Calculated properties

| crystal | case | functional | peak relaxation-time-normalized power factor at room temperature [×10¹⁰ W/(m K² s)] | peak relaxation-time-normalized power factor at 600 K [×10¹⁰ W/(m K² s)] | peak relaxation-time-normalized power factor at 900 K [×10¹⁰ W/(m K² s)] |
|---|---|---|---|---|---|
| tetragonal CsN<sub>3</sub> | negative charge carriers (e⁻) | HSE06 + spin-orbit coupling | 18 | 46 | 72 |